In3AlGa2P2As4 (space group C222, #21); r2SCAN meta-GGA (remark: doubtful: it includes the strain energy of another functional's geometry); mixing energy relative to In3Ga3P2As4 and In3Al3P2As4 in the P2 structure 4.135 meV per atom
In3Al2GaP2As4 (space group C2, #5); r2SCAN meta-GGA (remark: doubtful: it includes the strain energy of another functional's geometry); mixing energy relative to In3Ga3P2As4 and In3Al3P2As4 in the P2 structure 2.379 meV per atom